Relaxed structures from a DFT study of Sc on Si's site next to interstitial F in SiC (P63mc)

They can include metastable forms and reference structures, such as a clean host or a free molecule. Learned potentials proposed many of the starting structures, and made any amorphous part.

A periodic cell (C200FScSi199, charge -2), relaxed in r2SCAN:
401
Lattice="15.3894 0 0 -7.6947 13.3276 0 0 0 20.1543" pbc="T T T"
Si 0.001 0.004 0
Si 12.313 0.003 0
Si -1.537 2.666 0
Si 1.54 2.665 0.002
Si 10.775 2.668 -0.001
Si -3.076 5.33 -0.001
Si 0 5.329 0
Si 3.075 5.329 0
Si 6.159 5.328 0.004
Si 9.238 5.33 -0.001
Si -4.614 7.994 -0.001
Si -1.54 7.994 -0.001
Si 1.537 7.994 0
Si 4.616 7.995 0.003
Si 7.697 7.995 0.003
Si -6.151 10.661 0.004
Si 3.076 10.664 0.004
Si 6.157 10.663 0.003
Si -1.518 13.316 0.008
C 4.604 2.724 1.834
C -4.674 13.31 1.834
C 9.266 0.009 1.868
C 12.317 0.003 1.885
C 15.377 0.002 1.885
C -1.539 2.667 1.887
C 1.535 2.668 1.886
C 7.714 2.683 1.866
C 10.779 2.669 1.885
C -3.075 5.33 1.886
C -0.001 5.331 1.887
C 3.07 5.341 1.885
C 6.163 5.34 1.892
C 9.241 5.336 1.883
C -1.539 7.99 1.885
C 1.54 7.991 1.885
C 4.616 7.998 1.89
C 7.696 7.996 1.89
C 10.772 7.988 1.883
C -3.084 10.637 1.866
C 0.009 10.63 1.868
C 3.078 10.662 1.891
C 6.155 10.662 1.89
C 9.23 10.652 1.892
C -1.456 13.28 1.855
Si 0.004 1.78 2.521
Si 3.092 1.769 2.53
Si 6.147 1.818 2.529
Si 9.229 1.783 2.515
Si 12.313 1.779 2.519
Si -1.538 4.442 2.518
Si 1.539 4.438 2.521
Si 7.705 4.445 2.525
Si 10.775 4.444 2.518
Si 4.613 4.455 2.512
Si -3.078 7.106 2.518
Si -0.001 7.106 2.519
Si 3.074 7.108 2.52
Si 6.158 7.109 2.521
Si 9.238 7.106 2.52
Si -4.613 9.764 2.525
Si -1.546 9.775 2.515
Si 1.538 9.763 2.522
Si 4.615 9.775 2.521
Si 7.695 9.771 2.521
Si -6.168 12.437 2.512
Si -3.118 12.427 2.529
Si 0.056 12.407 2.493
Si 3.086 12.446 2.522
Si 6.154 12.443 2.52
F 4.735 0.82 3.312
C 0.174 12.339 4.331
C -0.013 1.781 4.42
C 9.247 1.788 4.414
C 12.315 1.78 4.416
C 6.234 2.112 4.376
C -1.538 4.442 4.416
C 10.78 4.447 4.416
C 1.53 4.452 4.42
C 4.592 4.499 4.413
C 7.74 4.514 4.42
C -3.078 7.099 4.416
C -0.001 7.103 4.416
C 3.073 7.116 4.415
C 6.154 7.12 4.416
C 9.232 7.109 4.415
C -4.656 9.699 4.42
C 1.55 9.743 4.416
C -1.541 9.757 4.414
C 4.614 9.775 4.415
C 7.684 9.77 4.416
C -3.328 12.204 4.376
C -6.217 12.433 4.413
C 3.11 12.445 4.416
C 6.146 12.44 4.415
C 3.027 1.806 4.458
Sc 6.088 0.039 4.884
Si 12.317 0.002 5.038
Si 15.368 0 5.037
Si 4.628 2.725 5.037
Si 10.776 2.667 5.036
Si 13.848 2.667 5.038
Si -3.074 5.329 5.038
Si -0.002 5.333 5.038
Si 3.067 5.349 5.037
Si 6.16 5.341 5.03
Si 9.251 5.356 5.042
Si -1.538 7.993 5.036
Si 1.54 7.991 5.038
Si 4.613 8 5.035
Si 7.694 7.997 5.035
Si 10.76 7.969 5.042
Si 0.013 10.657 5.021
Si 3.073 10.665 5.031
Si 6.151 10.664 5.035
Si 9.227 10.653 5.03
Si -4.663 13.288 5.037
Si 1.55 13.319 5.021
Si 1.519 2.677 5.06
Si 7.741 2.748 5.056
Si -3.125 10.581 5.056
C 9.231 0.004 6.925
C 12.31 0.004 6.931
C 15.381 0.003 6.933
C -1.541 2.668 6.933
C 4.614 2.679 6.941
C 10.775 2.669 6.931
C -3.077 5.331 6.933
C -0.003 5.332 6.933
C 3.071 5.337 6.933
C 6.156 5.335 6.928
C 9.242 5.337 6.937
C -1.541 7.993 6.931
C 1.535 7.996 6.931
C 4.614 7.999 6.928
C 7.694 7.997 6.929
C 10.772 7.987 6.937
C -0.004 10.663 6.925
C 3.074 10.665 6.926
C 6.152 10.664 6.928
C 9.23 10.66 6.928
C -4.63 13.324 6.941
C 1.526 2.673 6.95
C 7.712 2.683 6.951
C -3.084 10.639 6.951
C 6.147 0.005 7.066
Si 1.529 11.557 7.55
Si 1.536 0.888 7.561
Si 4.618 0.888 7.568
Si 7.68 0.889 7.561
Si 10.765 0.889 7.554
Si 13.847 0.89 7.56
Si -0.005 3.557 7.567
Si 3.076 3.557 7.561
Si 6.159 3.554 7.559
Si 9.238 3.559 7.57
Si 12.31 3.554 7.559
Si -1.539 6.221 7.559
Si 1.536 6.222 7.56
Si 4.615 6.22 7.554
Si 7.696 6.219 7.556
Si 10.774 6.219 7.566
Si -3.08 8.879 7.57
Si -0.004 8.892 7.554
Si 3.073 8.888 7.554
Si 6.154 8.886 7.554
Si 9.234 8.884 7.556
Si -4.616 11.548 7.559
Si -1.546 11.563 7.561
Si 4.612 11.553 7.553
Si 7.694 11.552 7.554
C 1.532 0.89 9.461
C 4.598 0.9 9.476
C 7.706 0.899 9.472
C 10.773 0.891 9.456
C 13.848 0.89 9.459
C -0.006 3.557 9.463
C 3.073 3.56 9.461
C 6.156 3.556 9.462
C 9.239 3.56 9.466
C 12.311 3.555 9.458
C -1.54 6.219 9.458
C 1.536 6.221 9.458
C 4.616 6.221 9.454
C 7.695 6.22 9.456
C 10.774 6.219 9.463
C -3.08 8.877 9.466
C -0.002 8.884 9.456
C 3.076 8.887 9.453
C 6.154 8.886 9.453
C 9.233 8.885 9.456
C -4.619 11.55 9.462
C -1.542 11.535 9.472
C 1.535 11.553 9.454
C 4.614 11.552 9.453
C 7.693 11.551 9.454
Si 3.073 0.003 10.082
Si 6.153 0.002 10.06
Si 9.232 0.004 10.078
Si 12.308 0.002 10.075
Si 15.387 0.001 10.077
Si 1.536 2.667 10.078
Si 4.612 2.668 10.082
Si 7.697 2.667 10.081
Si 10.773 2.666 10.079
Si 13.848 2.667 10.079
Si -3.078 5.331 10.079
Si -0.002 5.333 10.079
Si 3.076 5.333 10.077
Si 6.155 5.33 10.076
Si 9.234 5.333 10.08
Si -1.54 7.996 10.079
Si 1.536 7.999 10.075
Si 4.615 7.998 10.073
Si 7.694 7.997 10.075
Si 10.772 7.995 10.08
Si -6.156 10.663 10.076
Si -3.078 10.659 10.081
Si -0.005 10.662 10.078
Si 3.073 10.665 10.073
Si 6.154 10.663 10.073
C 3.073 -0.001 11.973
C 6.154 0.001 11.964
C 9.235 -0.001 11.97
C 12.31 0 11.967
C 15.387 -0.001 11.968
C -1.541 2.666 11.969
C 1.537 2.667 11.969
C 4.615 2.67 11.973
C 7.694 2.67 11.973
C 10.773 2.666 11.969
C -3.078 5.331 11.969
C -0.001 5.332 11.969
C 3.077 5.334 11.968
C 6.155 5.334 11.968
C 9.232 5.333 11.97
C -1.539 7.996 11.969
C 1.539 7.998 11.967
C 4.616 7.998 11.965
C 7.693 7.998 11.966
C 10.77 7.997 11.97
C -3.081 10.661 11.973
C 0.001 10.661 11.97
C 3.077 10.663 11.965
C 6.154 10.662 11.965
C 9.231 10.662 11.968
Si -0.001 1.777 12.596
Si 3.078 1.777 12.598
Si 6.155 1.776 12.595
Si 9.232 1.777 12.597
Si 12.311 1.776 12.597
Si -1.539 4.443 12.598
Si 1.539 4.444 12.596
Si 4.616 4.444 12.599
Si 7.693 4.444 12.598
Si 10.771 4.443 12.597
Si -3.079 7.109 12.597
Si 0 7.109 12.597
Si 3.077 7.11 12.595
Si 6.154 7.109 12.596
Si 9.232 7.109 12.598
Si -4.619 9.774 12.598
Si -1.54 9.775 12.597
Si 1.538 9.775 12.597
Si 4.615 9.775 12.595
Si 7.693 9.774 12.596
Si -6.157 12.439 12.599
Si -3.078 12.441 12.595
Si -0.003 12.441 12.594
Si 3.077 12.439 12.597
Si 6.154 12.439 12.595
C -0.001 1.776 14.491
C 3.077 1.778 14.492
C 6.155 1.777 14.491
C 9.234 1.777 14.491
C 12.312 1.776 14.492
C -1.539 4.443 14.492
C 1.539 4.444 14.491
C 4.617 4.444 14.493
C 7.694 4.445 14.492
C 10.772 4.443 14.492
C -3.079 7.108 14.492
C 0.001 7.109 14.492
C 3.078 7.11 14.49
C 6.155 7.11 14.491
C 9.232 7.109 14.492
C -4.619 9.773 14.492
C -1.539 9.773 14.491
C 1.54 9.774 14.492
C 4.617 9.774 14.491
C 7.693 9.774 14.491
C -6.157 12.439 14.493
C -3.078 12.439 14.491
C 0 12.439 14.491
C 3.079 12.438 14.492
C 6.155 12.438 14.49
Si 3.078 0 15.117
Si 6.155 0 15.116
Si 9.234 0 15.114
Si 12.312 -0.001 15.115
Si 15.388 -0.001 15.115
Si -1.539 2.665 15.115
Si 1.538 2.666 15.113
Si 4.617 2.665 15.117
Si 7.694 2.666 15.114
Si 10.772 2.665 15.114
Si -3.078 5.331 15.115
Si 0.001 5.332 15.115
Si 3.078 5.333 15.115
Si 6.155 5.333 15.116
Si 9.232 5.332 15.115
Si -4.618 7.997 15.115
Si -1.539 7.997 15.114
Si 1.54 7.997 15.115
Si 4.617 7.997 15.116
Si 7.693 7.997 15.117
Si -3.078 10.662 15.114
Si 0 10.663 15.114
Si 3.078 10.662 15.116
Si 6.155 10.662 15.116
Si 9.232 10.662 15.116
C 3.078 0 17.002
C 6.157 -0.001 17
C 9.236 0 16.999
C 12.313 -0.001 17.001
C 15.388 -0.001 17
C -1.539 2.666 17.001
C 1.537 2.667 16.995
C 4.617 2.666 17.002
C 7.697 2.667 16.997
C 10.775 2.666 16.999
C -3.077 5.331 17.001
C 0 5.331 17.001
C 3.078 5.333 17
C 6.156 5.334 17.001
C 9.234 5.333 17.001
C -1.538 7.995 16.999
C 1.541 7.996 17.001
C 4.617 7.997 17.004
C 7.694 7.997 17.004
C 10.771 7.996 17.001
C -3.078 10.66 16.997
C 0.002 10.66 16.999
C 3.079 10.662 17.003
C 6.156 10.662 17.005
C 9.232 10.661 17.001
Si 1.537 0.891 17.63
Si 4.62 0.887 17.643
Si 7.697 0.89 17.633
Si 10.775 0.89 17.632
Si 13.851 0.889 17.635
Si 0.001 3.554 17.635
Si 3.075 3.555 17.63
Si 6.158 3.555 17.633
Si 9.236 3.555 17.632
Si 12.312 3.554 17.635
Si -1.538 6.219 17.635
Si 1.539 6.219 17.635
Si 4.617 6.219 17.637
Si 7.695 6.22 17.637
Si 10.773 6.219 17.634
Si -3.078 8.883 17.632
Si 0 8.883 17.632
Si 3.078 8.885 17.637
Si 6.156 8.885 17.638
Si 9.234 8.885 17.637
Si -4.616 11.548 17.633
Si -1.539 11.548 17.633
Si 1.539 11.551 17.635
Si 4.617 11.551 17.637
Si 7.696 11.551 17.637
C 1.531 0.894 19.513
C 4.622 0.885 19.532
C 7.705 0.893 19.516
C 10.78 0.892 19.52
C 13.851 0.89 19.526
C -0.001 3.555 19.526
C 3.069 3.559 19.513
C 6.162 3.558 19.517
C 9.241 3.558 19.519
C 12.314 3.555 19.526
C -1.538 6.217 19.526
C 1.538 6.219 19.526
C 4.617 6.219 19.531
C 7.697 6.22 19.529
C 10.775 6.218 19.525
C -3.077 8.877 19.519
C 0.001 8.877 19.52
C 3.078 8.885 19.53
C 6.156 8.885 19.532
C 9.234 8.883 19.529
C -4.617 11.543 19.517
C -1.538 11.54 19.516
C 1.54 11.55 19.526
C 4.617 11.551 19.53
C 7.696 11.551 19.531
Si 9.241 0.007 20.148
Si 4.613 2.677 20.142
Si -0.002 10.653 20.148
Si -4.628 13.325 20.142
Si 7.702 2.669 20.152
Si -3.077 10.655 20.152
